Calculated properties

LAK on r²SCAN geometries predicts that an O atom (bonded to 1 In, 1 Ga and 1 Zn at 1.85 to 2.05 Å) in In-Ga-Zn oxide (amorphous, 1:3:2 metal atomic ratio) (defect-free, quenched sample 8) (remark: such values missed their lab check; a learned potential made the glass) has a ¹⁷O QCC (C_Q) of 4.55 MHz.

LAK on r²SCAN geometries predicts that an O atom (bonded to 1 In and 2 Ga; 2.35 Å from the defect) at an O vacancy holding two H (charge 0; as two H on metals; the missing O was bonded to 1 In and 2 Ga; nearest metals Ga at 2.0 Å, Ga at 2.2 Å, In at 2.3 Å, Ga at 2.8 Å and Ga at 3.5 Å) in amorphous In-Ga oxide (In:Ga = 1:2) (remark: such values missed their lab check; a learned potential made the glass; the sign means little, as η is near 1) has a ¹⁷O QCC (C_Q) of 4.54 MHz.

r²SCAN+rVV10 predicts that the band of the O-H stretch of weakly hydrogen-bonded OH bonded to two Al and Hf (2 modes per cell) at the reacting site before the step O-H* + (O)2HfCl2* → (O)3HfCl* + HCl (earlier: HfCl4 binds at O-H and loses Cl as HCl, then the grafted group loses Cl as HCl to another O-H) on hydroxylated α-Al<sub>2</sub>O<sub>3</sub>(0001) slab bearing 15.3 bridging OH per square nanometer of surface (1.4 nm² cell) (remark: not checked against measurements) has a per-cell infrared absorption intensity for light polarized normal to the surface of 45 km/mol.

HSE06 ΔSCF on r²SCAN geometries predicts that an O atom (neighbours Zn at 1.93 Å (which has 4 O), Zn at 1.94 Å (4 O), Ga at 2.02 Å (5 O), In at 2.25 Å (6 O)) in amorphous In-Ga-Zn oxide (In:Ga:Zn = 5:1:6) (defect-free, quenched sample 6) (remark: not checked against measurements; a learned potential made the glass) has an O 1s BE shift vs. mean O BE of the defect-free film of -0.17 eV.

RPBE//r²SCAN+rVV10 gives the reaction Sc* + BCl3(g) → [1 B in Sc's place]* + ScCl3(g) at a top Sc atom (originally bonded to 5 O) on bare bixbyite Sc2O3(111) (1.67 nm² cell) (remark: not checked against measurements) a conversion energy ΔE<sub>conv</sub> of 0.99 eV.

r²SCAN+rVV10 predicts that the band of the Si-N stretch of NH2 bonded to Hf and Si (mixed with the wag of NH2 bonded to Si; 2 modes per cell) at the reacting site after the step N-H* + Hf(NMe2)4 → N-Hf(NMe2)3* + HNMe2 on (10-10) face of beta-Si<sub>3</sub>N<sub>4</sub> carrying 4.5 NH<sub>2</sub> sites and 4.5 NH sites per nm² (1.3 nm² cell) (remark: such values missed their lab check in r2SCAN+rVV10; the product may have lower forms) has a harmonic vibrational frequency of the band's lowest mode of 746 cm-1, an ω<sub>harm</sub> (highest mode of the band) of 764 cm-1, a ν̃_harm (E ⊥ surface) of 763 cm-1 and a harmonic wavenumber for an electric field parallel to the surface of 756 cm-1.

DD-PBE0 on HSE06 geometries gives Mg on Hf's site next to Ta on Hf's site in HfZrO4 (Pc) (polar orthorhombic phase, Hf and Zr in alternate (001) planes, charge 0, spin 1/2, about C1 symmetry, nucleus: Ta with 7 O at 1.87 to 2.26 Å, part of the defect, 3.76 Å from the atom with the most spin) (remark: transition-metal guests' couplings missed their lab check; the PAW potential made test molecules' isotropic parts too large; the isotropic part lacks core polarization) an isotropic hyperfine coupling constant of ¹⁸¹Ta of -3.12 MHz.

HSE06-D3(BJ)//r²SCAN+rVV10 with a ωB97M-V cluster correction predicts that the etch step (*Si)GeF3 + HF(g) → *SiH + GeF4(g) (HF breaking the last Ge-Si back bond; once the site has reacted with 2 F2) on (2×1)-reconstructed Si<sub>0.5</sub>Ge<sub>0.5</sub>(100) surface with each dimer atom terminated by one fluorine atom (at the Ge that starts bonded to F at 1.70, F at 1.76, F at 1.76, F at 2.27 and Si at 2.37 Å, whose 2.37 Å bond breaks, 1.22 nm² cell) (remark: r2SCAN+rVV10 missed its lab check on barriers; may include the relief of strain in an etched pit; one random arrangement of the alloy; other bonds change too) has an E<sub>a</sub>,rev (from adsorbed products) of 2.20 eV.